Crystal  Symmetry  System  Functional  Result
AlGe14VO32  Cmmm  -  r2SCAN+rVV10  shear modulus of elasticity 146 GPa; modulus of elasticity in tension 369 GPa
LiB2PS2  I-4m2  Be on B's site  r2SCAN+rVV10, against HSE06's band edges  dopant acceptor ionization energy EA − EV 0.09 eV; min(ET − EV, EC − ET) for the deepest defect level 0.09 eV
Be₂SiO₄  P2₁/c  -  DFT-r2SCAN  net magnetization 0.00 μB/atom
rock-salt RbCl  -  -  DD-r2SCANH with spin-orbit coupling  DD-r2SCANH minimum direct gap minus fundamental gap 0.00 eV